DFT results

zinc-blende InAs (F-43m), interstitial Ag by DD-RSH-CAM => nearest-neighbor Ag-As distance (charge state +1) 2.70 Å
CuAu-ordered GaAlAs2 (P-4m2), Ag on Al's site, an ordered alloy by DFT (r2SCAN) => nearest-neighbor Ag-As distance (charge state 0) 2.51 Å, distance of the Ag atom from the lattice site, charge 0 0.05 Å, nearest-neighbor Ag-As distance (charge state -1) 2.52 Å, distance of the Ag atom from the lattice site, charge -1 0.01 Å, nearest-neighbor Ag-As distance (charge state -2) 2.52 Å, distance of the Ag atom from the lattice site, charge -2 0.02 Å